{"compound": "Y₂SnTe₄(001) surface", "space_group": "C2/m", "system": "13.5 Å film", "method": "DFT-HSE06", "computed band gap [eV]": 1.08}
{"compound": "Pt₃Zn₂(110) surface", "space_group": "P4/mmm", "system": "6.0 Å film", "method": "DFT-HSE06", "computed band gap [eV]": 0.00}
{"compound": "La₂AuGe", "space_group": "P4/mmm", "method": "DFT-HSE06", "computed band gap [eV]": 0.00}
{"compound": "Sc₄GeS₃", "system": "(100)-oriented slab, about 8 Å thick", "method": "DFT-HSE06", "computed band gap [eV]": 0.00}
{"compound": "Rb₃NbSe₃Te", "space_group": "Cmc2₁", "method": "SCAN", "computed band gap [eV]": 1.92}
{"compound": "MnAgAl₂(110) surface", "space_group": "P4/mmm", "system": "3.9 Å film", "method": "DFT-HSE06", "computed band gap [eV]": 0.00}
{"compound": "MnHfSb₂(101̄0) surface", "space_group": "P3̄m1", "system": "10.3 Å film", "method": "HSE12", "computed band gap [eV]": 0.00}
{"compound": "VSn4Se10", "space_group": "C2/m", "system": "sheet, 1 layer", "method": "HSE03", "computed band gap [eV]": 0.00}
{"compound": "Os₂B₃(101̄0) surface", "space_group": "P6₃/mmc", "system": "10.1 Å film", "method": "DFT-PBEsol", "computed band gap [eV]": 0.00}
{"compound": "NaCuZnSnS₄", "space_group": "I4̄", "method": "HSEsol", "computed band gap [eV]": 1.74}
{"compound": "Ta2MoPt5", "space_group": "Cmmm", "method": "DFT-HSE06", "computed band gap [eV]": 0.00}
{"compound": "CaCo₂P₂", "system": "(100)-oriented slab, about 8 Å thick (on the ordered crystal's own axes), with Mg for the outermost Ca", "method": "DFT-r2SCAN", "computed band gap [eV]": 0.00}